Within r2SCAN meta-GGA, MgTa2Mn (P4/nmm) is found to have an atomic volume of 17 A^3/atom. Mn3MoN4 (P6_3/mmc) was studied in r2SCAN meta-GGA, where its atomic volume equals 10 A^3/atom.